Simulation summary

## AgInSn (space group P3m1, trigonal)
PBEsol results
computed E_gap: 0.00 eV

## AlGaIn6STe7 (space group Cm, monoclinic)
PBE results
remark: doubtful: the gap is so narrow that the bands may be crossed or inverted
computed E_gap: 0.02 eV